{"formula": "a-SiO2 surface with an areal OH density of 4.1 × 10¹⁴ cm⁻²", "case": "reaction O-H* + Zr(NMe2)4 → O-Zr(NMe2)3* + HNMe2 (first ligand exchange), 1.45 nm² cell", "xc": "rev-vdW-DF2//r2SCAN+rVV10", "remark": "r2SCAN+rVV10 missed its lab check on barriers; a higher saddle may lie on the way; a lower path may exist; one patch of a glass that a learned potential made; other bonds change too; the saddle covers only a later part of the step; the saddle covers only part of the step", "reverse barrier from the adsorbed products [eV]": 0.17}